Calculated properties

Task: estimate the hybrid DFT (HSE06) result for dihafnium nitride (010) (space group Pnnm) (8.2 Å thin film).
Answer: work function 3.54 eV

Q: What does hybrid DFT (HSE06) give for a neutral Zn-on-Br antisite defect in a sheet of zinc dibromide (supercell size: 36 atoms)?
A: The calculated widest gap near the Fermi level is 1.828 eV, the calculated gap between filled and empty levels is 1.361 eV, the net spin moment of the cell is 1 μB and the largest spin moment on one atom is 0.138 μB.

As measured, TeO2 (amorphous) has a refractive index of 2.2 (at 589 nm).
Q: What does mTASK give for tellurium(IV) oxide (space group Pmc2$_1$)?
A: The onset of strong absorption (10 per μm) is 5.020 eV, the reflectance at 589 nm is 11.43 %, the refractive index at 589 nm is 2.021, the extinction coefficient at 589 nm is 0.000, the refractive index at 193 nm is 2.437 and the extinction coefficient at 193 nm is 1.175.

Task: estimate the DFT-PBEsol result for CsSrBi (space group P4/nmm).
Answer: volume 48.4 Å³/atom

Task: estimate the hybrid DFT (HSE06) result for Ge on the Se site in stannite-type copper zinc tin selenide (on 1 of 16 sublattice sites) (remark: doubtful: it includes the strain energy of another functional's geometry).
Answer: substitution energy 2.83 eV

Q: What does DFT-PBEsol give for YRhGe (space group Pnma)?
A: The density of states within about 0.4 eV of the Fermi level is 0.523 states/eV per atom.

Task: estimate the DFT-PBEsol result for Hf on the La site (site 1 of 2) in La$_3$TiPd$_{12}$ (space group P4/mmm) (on 1 of 6 sublattice sites).
Answer: substitution energy -0.48 eV

Q: What does hybrid DFT (HSE06) give for K$_4$LiAg$_3$Ti$_2$S$_8$ (space group P1)?
A: The onset of strong absorption (10 per μm) is 2.901 eV, the reflectance at 589 nm is 18.15 %, the refractive index at 589 nm is 2.473, the extinction coefficient at 589 nm is 0.158, the refractive index at 193 nm is 1.929 and the extinction coefficient at 193 nm is 1.049.

Q: What does DFT-PBEsol give for CoPt$_8$ (100) (space group I4/mmm) (12.4 Å thin film)?
A: The mean distance to the nearest neighbour is 2.662 Å, the distance between the film's outermost nuclei is 10.80 Å and the shortest distance between two atoms is 2.605 Å.

Task: estimate the N12 result for Ta$_3$Mo (100) (space group C2/m) (13.8 Å thin film).
Answer: density of states within about 0.2 eV of the Fermi level 1.149 states/eV per atom

Q: What does r²SCAN+SOC give for In on the Pd site (site 1 of 3) in Ca$_2$Pd$_4$AgSb$_3$ (space group P$\bar{4}$m2) (x_In = 25%)?
A: The density of states within about 0.4 eV of the Fermi level is 0.328 states/eV per atom.

Task: estimate the DFT (LDA) result for the (10-10) surface of SrMgPd2 (space group R-3m) (7.8 Å film) (remark: doubtful).
Answer: density of states within about 0.2 eV of the Fermi level 0.518 states/eV per atom

Q: What does PET-OMat-S (machine-learned potential) give for CoGa$_2$ (space group Fm$\bar{3}$m)?
A: The volume is 15.2 Å³/atom.

Q: What does rMGGAC give for AcHO$_2$ (space group P2$_1$)?
A: The calculated smallest direct gap is 4.550 eV.

Q: What does DFT-PBEsol give for Ag2TaNbO6 (space group P4/mmm)?
A: The volume is 12.3 Å³/atom.

Q: What does hybrid DFT (HSE06) give for Cu$_2$SiTe$_3$ (space group Fdd2)?
A: The calculated band gap is 0.79 eV.

Task: estimate the HISS result for C on the N site in V$_3$PtN (space group Pm$\bar{3}$m) (on 1 of 7 sublattice sites) (remark: doubtful: the cell isn't fully relaxed).
Answer: density of states within about 0.4 eV of the Fermi level 0.463 states/eV per atom

Task: estimate the B3LYP result for Se on the S site (site 1 of 3) in SrPS$_3$ (space group P2$_1$/c) (on 1 of 24 sublattice sites).
Answer: calculated widest gap near the Fermi level 4.589 eV and calculated gap between filled and empty levels 4.589 eV

Task: estimate the DFT (LDA) result for Fe$_3$As (10$\bar{1}$0) (space group P6$_3$/mmc) (4.3 Å thin film).
Answer: density of states within about 0.2 eV of the Fermi level 0.985 states/eV per atom, spin polarisation near the Fermi level -7.05 % and largest spin moment on one atom 2.401 μB

Task: estimate the SCAN+rVV10 result for a neutral vacant H site in Cs$_4$HF$_3$ (space group Pm$\bar{3}$m) (supercell size: 32 atoms).
Answer: net spin moment of the cell 1 μB and largest spin moment on one atom 0.024 μB

Q: What does DFT-PBEsol give for SrMgAgAl$_2$ (space group Imm2)?
A: The bulk modulus is 54 GPa.

Task: estimate the r²SCAN+SOC result for the (110) surface of TaCu2Zn3 (space group P4/mmm) (8.0 Å film).
Answer: work function 4.44 eV

Q: What does MS1 give for the (100) surface of RbHS (space group Cmcm) (12.2 Å film)?
A: The ionization energy is 4.46 eV.

Q: What does DFT (r2SCAN) give for Fe$_3$Pt$_2$Ni (110) (space group P4/mmm) (5.6 Å thin film)?
A: The work function is 4.84 eV.

Task: estimate the DFT (LDA) result for the (101) surface of Ti3Fe2Ga (space group P4/mmm) (8.3 Å film) (remark: doubtful: it includes the strain energy of another functional's geometry).
Answer: surface energy 2.60 J/m2

Q: What does rVV10 give for a freestanding sheet of Sb$_2$STe$_2$ (space group Pm) (1 layer thick)?
A: The formation energy is -0.11 eV/atom.

Q: What does DFT-PBEsol give for Fe$_5$As (010) (space group Cmmm) (5.9 Å thin film)?
A: The density of states within about 0.2 eV of the Fermi level is 1.153 states/eV per atom, the spin polarisation near the Fermi level is -23.91 % and the largest spin moment on one atom is 2.647 μB.

Task: estimate the DFT (r2SCAN) result for Cs$_2$ZnCl$_4$F (space group P4/mmm) (remark: doubtful: the cell and its end members may not have kept one structure).
Answer: energy of mixing from Cs2ZnF5 and Cs2ZnCl5 in the P4/mmm structure 24.33 meV/atom

Task: estimate the PBEsol+DMFT result for Cu substituting for Cd (site 3 of 4) in MgCd4Zn3S8 (space group Cm) (12.5% Cu).
Answer: largest lasting moment of a d shell in the paramagnet 0.010 μB and largest instantaneous moment of a d shell 0.219 μB

Q: What does PET-OMAD-S (machine-learned potential) give for SrLa2Ag (space group P4mm) (remark: doubtful: it relaxed to a cell whose proportions differ from the given one's by over 8%)?
A: The volume is 32.3 Å³/atom.

Task: estimate the HSE12s result for CaPS$_3$ (space group P2$_1$/c).
Answer: calculated widest gap near the Fermi level 4.368 eV and calculated gap between filled and empty levels 4.368 eV

Task: estimate the vdW-DF-cx result for a freestanding sheet of Lu$_2$PbCl$_2$ (space group R$\bar{3}$m) (2 ML).
Answer: work function 3.39 eV